| Crystal | System | Theory | Remark | Result |
|---|---|---|---|---|
| gaseous ReF4 | name: rhenium tetrafluoride | G0W0@ωB97X-D3(BJ)//ωB97X-D3(BJ) | not checked against measurements | EB of occupied level 7 (numbered from the HOMO, degenerate levels grouped) 16.0 eV; EB of occupied level 8 (numbered from the HOMO, degenerate levels grouped) 16.2 eV; EB of occupied level 9 (numbered from the HOMO, degenerate levels grouped) 17.4 eV; EB of occupied level 10 (numbered from the HOMO, degenerate levels grouped) 17.8 eV; EB of occupied level 11 (numbered from the HOMO, degenerate levels grouped) 18.1 eV; EB of occupied level 12 (numbered from the HOMO, degenerate levels grouped) 18.6 eV |
| gaseous Mo(C4H6)(CO) | name: (butadiene)(carbonyl)molybdenum | G0W0@ωB97X-D3(BJ)//ωB97X-D3(BJ) | not checked against measurements | EB of occupied level 7 (numbered from the HOMO, degenerate levels grouped) 13.8 eV; EB of occupied level 8 (numbered from the HOMO, degenerate levels grouped) 14.0 eV; EB of occupied level 9 (numbered from the HOMO, degenerate levels grouped) 14.0 eV; EB of occupied level 10 (numbered from the HOMO, degenerate levels grouped) 14.1 eV; EB of occupied level 11 (numbered from the HOMO, degenerate levels grouped) 14.8 eV; EB of occupied level 12 (numbered from the HOMO, degenerate levels grouped) 16.6 eV |
| gaseous SiMe(vinyl) | name: methyl(vinyl)silicon | G0W0@ωB97X-D3(BJ)//ωB97X-D3(BJ) | - | EB of occupied level 7 (numbered from the HOMO, degenerate levels grouped) 16.5 eV; EB of occupied level 8 (numbered from the HOMO, degenerate levels grouped) 19.2 eV |
| gaseous HfCl4(PH3) | name: tetrachloro(phosphine)hafnium | G0W0@ωB97X-D3(BJ)//ωB97X-D3(BJ) | not checked against measurements | EB of occupied level 7 (numbered from the HOMO, degenerate levels grouped) 13.1 eV; EB of occupied level 8 (numbered from the HOMO, degenerate levels grouped) 13.2 eV; EB of occupied level 9 (numbered from the HOMO, degenerate levels grouped) 14.1 eV; EB of occupied level 10 (numbered from the HOMO, degenerate levels grouped) 15.3 eV; EB of occupied level 11 (numbered from the HOMO, degenerate levels grouped) 22.4 eV; EB of occupied level 12 (numbered from the HOMO, degenerate levels grouped) 24.4 eV |
| gaseous SiF2(NHtBu) | name: (tert-butylamido)difluorosilicon | G0W0@ωB97X-D3(BJ)//ωB97X-D3(BJ) | not checked against measurements | EB of occupied level 7 (numbered from the HOMO, degenerate levels grouped) 13.5 eV; EB of occupied level 8 (numbered from the HOMO, degenerate levels grouped) 13.9 eV; EB of occupied level 9 (numbered from the HOMO, degenerate levels grouped) 14.3 eV; EB of occupied level 10 (numbered from the HOMO, degenerate levels grouped) 15.0 eV; EB of occupied level 11 (numbered from the HOMO, degenerate levels grouped) 15.1 eV; EB of occupied level 12 (numbered from the HOMO, degenerate levels grouped) 15.2 eV |
| gaseous Pd(acac) | name: (acetylacetonato)palladium | G0W0@ωB97X-D3(BJ)//ωB97X-D3(BJ) | not checked against measurements | EB of occupied level 7 (numbered from the HOMO, degenerate levels grouped) 9.8 eV; EB of occupied level 8 (numbered from the HOMO, degenerate levels grouped) 9.8 eV; EB of occupied level 9 (numbered from the HOMO, degenerate levels grouped) 10.1 eV; EB of occupied level 10 (numbered from the HOMO, degenerate levels grouped) 10.9 eV; EB of occupied level 11 (numbered from the HOMO, degenerate levels grouped) 11.3 eV; EB of occupied level 12 (numbered from the HOMO, degenerate levels grouped) 11.4 eV |
| gaseous AgCl(PMe3) | name: chloro(trimethylphosphine)silver | G0W0@ωB97X-D3(BJ)//ωB97X-D3(BJ) | not checked against measurements | EB of occupied level 7 (numbered from the HOMO, degenerate levels grouped) 13.3 eV; EB of occupied level 8 (numbered from the HOMO, degenerate levels grouped) 14.8 eV; EB of occupied level 9 (numbered from the HOMO, degenerate levels grouped) 15.3 eV; EB of occupied level 10 (numbered from the HOMO, degenerate levels grouped) 16.0 eV; EB of occupied level 11 (numbered from the HOMO, degenerate levels grouped) 16.4 eV; EB of occupied level 12 (numbered from the HOMO, degenerate levels grouped) 19.0 eV |
| gaseous SiH3(iPr) | name: isopropylsilane | G0W0@ωB97X-D3(BJ)//ωB97X-D3(BJ) | - | EB of occupied level 7 (numbered from the HOMO, degenerate levels grouped) 15.0 eV; EB of occupied level 8 (numbered from the HOMO, degenerate levels grouped) 15.7 eV; EB of occupied level 9 (numbered from the HOMO, degenerate levels grouped) 17.6 eV; EB of occupied level 10 (numbered from the HOMO, degenerate levels grouped) 19.7 eV |
| gaseous BH3(NHMe2) | name: (dimethylamine)trihydridoboron | G0W0@ωB97X-D3(BJ)//ωB97X-D3(BJ) | - | EB of occupied level 7 (numbered from the HOMO, degenerate levels grouped) 17.8 eV; EB of occupied level 8 (numbered from the HOMO, degenerate levels grouped) 18.6 eV |
| gaseous SiH2(nBu) | name: butyldihydridosilicon | G0W0@ωB97X-D3(BJ)//ωB97X-D3(BJ) | not checked against measurements | EB of occupied level 7 (numbered from the HOMO, degenerate levels grouped) 13.3 eV; EB of occupied level 8 (numbered from the HOMO, degenerate levels grouped) 14.2 eV; EB of occupied level 9 (numbered from the HOMO, degenerate levels grouped) 14.9 eV; EB of occupied level 10 (numbered from the HOMO, degenerate levels grouped) 15.9 eV; EB of occupied level 11 (numbered from the HOMO, degenerate levels grouped) 16.8 eV; EB of occupied level 12 (numbered from the HOMO, degenerate levels grouped) 17.2 eV |
| gaseous WF5(NCO) | name: pentafluoro(isocyanato)tungsten | G0W0@ωB97X-D3(BJ)//ωB97X-D3(BJ) | not checked against measurements | EB of occupied level 7 (numbered from the HOMO, degenerate levels grouped) 18.0 eV; EB of occupied level 8 (numbered from the HOMO, degenerate levels grouped) 18.2 eV; EB of occupied level 9 (numbered from the HOMO, degenerate levels grouped) 18.5 eV; EB of occupied level 10 (numbered from the HOMO, degenerate levels grouped) 19.1 eV; EB of occupied level 11 (numbered from the HOMO, degenerate levels grouped) 20.2 eV; EB of occupied level 12 (numbered from the HOMO, degenerate levels grouped) 29.9 eV |
| gaseous CuCp(NH3) | name: ammine(cyclopentadienyl)copper | G0W0@ωB97X-D3(BJ)//ωB97X-D3(BJ) | not checked against measurements | EB of occupied level 7 (numbered from the HOMO, degenerate levels grouped) 12.7 eV; EB of occupied level 8 (numbered from the HOMO, degenerate levels grouped) 14.0 eV; EB of occupied level 9 (numbered from the HOMO, degenerate levels grouped) 16.5 eV; EB of occupied level 10 (numbered from the HOMO, degenerate levels grouped) 16.9 eV; EB of occupied level 11 (numbered from the HOMO, degenerate levels grouped) 18.3 eV; EB of occupied level 12 (numbered from the HOMO, degenerate levels grouped) 21.3 eV |